DFT results

[r2SCAN+rVV10] C4H6CuO5 (Pmn21): calculated Eg^dir = 1.64 eV
[HSE06] VSb3(PO4)6 (P1): calculated Eg^dir = 2.69 eV, calculated energy gap including spin-orbit interaction = 2.70 eV
[HSE06] Y3IrO7 (P2_1/m): calculated Eg^dir = 1.77 eV
[HSE06] BaZn2F7 (P2_1/c): calculated Eg^dir = 0.23 eV